Formula & Symmetry & Method & Result \\
\hline
ordered Hg$_{0.25}$Cd$_{0.75}$Te & P$\bar{4}$3m & HSE06 with spin-orbit coupling & difference between the direct and fundamental band gaps (HSE06+SOC) 0.00 eV; E$_{g}$(HSE06) − E$_{g}$(HSE06+SOC) 0.30 eV \\
LiTl$_{2}$CuSiTe$_{4}$ & P1 & HSE06 with spin-orbit coupling & difference between the direct and fundamental band gaps (HSE06+SOC) 0.03 eV; E$_{g}$(HSE06) − E$_{g}$(HSE06+SOC) 0.27 eV \\
LiBa$_{4}$GaSb$_{4}$ & Pban & HSE06 with spin-orbit coupling & difference between the direct and fundamental band gaps (HSE06+SOC) 0.00 eV; E$_{g}$(HSE06) − E$_{g}$(HSE06+SOC) 0.22 eV \\
PbGeI$_{3}$ & P$\bar{3}$m1 & HSE06 with spin-orbit coupling & difference between the direct and fundamental band gaps (HSE06+SOC) 0.13 eV; E$_{g}$(HSE06) − E$_{g}$(HSE06+SOC) -0.31 eV; HSE06 gap w/o SOC 0.00 eV \\
LiBiS2 & R-3m & HSE06 with spin-orbit coupling & difference between the direct and fundamental band gaps (HSE06+SOC) 0.00 eV; E$_{g}$(HSE06) − E$_{g}$(HSE06+SOC) 0.76 eV \\
Hg$_{3}$(BH$_{4}$)$_{2}$Te$_{2}$ & I2$_{1}$3 & HSE06 with spin-orbit coupling & difference between the direct and fundamental band gaps (HSE06+SOC) 0.00 eV; E$_{g}$(HSE06) − E$_{g}$(HSE06+SOC) 0.21 eV \\
LiAlSi$_{2}$ & Imm2 & HSE06 with spin-orbit coupling & difference between the direct and fundamental band gaps (HSE06+SOC) 0.41 eV; E$_{g}$(HSE06) − E$_{g}$(HSE06+SOC) 0.00 eV \\
TiGeO3 & R-3 & HSE06 with spin-orbit coupling & difference between the direct and fundamental band gaps (HSE06+SOC) 0.46 eV; E$_{g}$(HSE06) − E$_{g}$(HSE06+SOC) 0.00 eV \\
Ba$_{4}$CuAlSb$_{4}$ & I222 & HSE06 with spin-orbit coupling & difference between the direct and fundamental band gaps (HSE06+SOC) 0.19 eV; E$_{g}$(HSE06) − E$_{g}$(HSE06+SOC) 0.20 eV \\
AcBiOTeS & P4/nmm & HSE06 with spin-orbit coupling & difference between the direct and fundamental band gaps (HSE06+SOC) 0.00 eV; E$_{g}$(HSE06) − E$_{g}$(HSE06+SOC) 0.63 eV \\
Fr4Sr3CaBi4 & P-42m & HSE06 with spin-orbit coupling & difference between the direct and fundamental band gaps (HSE06+SOC) 0.00 eV; E$_{g}$(HSE06) − E$_{g}$(HSE06+SOC) 0.40 eV \\
Rb3PbO & R-3m & HSE06 with spin-orbit coupling & difference between the direct and fundamental band gaps (HSE06+SOC) 0.05 eV; E$_{g}$(HSE06) − E$_{g}$(HSE06+SOC) -0.46 eV; HSE06 gap w/o SOC 0.00 eV \\